Computed values

Crystal, Symmetry, Method, Surface energy per unit area [J/m²]
MnSn2(101) slab, I4/mcm, r²SCAN, 0.71